First-principles data

molybdenum(IV) fluoride (MoF4) (Cmmm) by r2SCAN+U → maximum on-site magnetic moment 1.23 Bohr magnetons, volume magnetization μ0M 0.00 T, energy advantage of parallel spin alignment over the best alternative arrangement -29.3 meV per magnetic atom
Cs2NiIrO6 (P-3m1) by DFT-r2SCAN → magnetic moment 0.0 Bohr magnetons per atom